- ordered PtGe₀.₂₅Si₀.₇₅ (#26): DFT-PBE density of states within about 0.4 eV of the Fermi level 0.264 states/eV per atom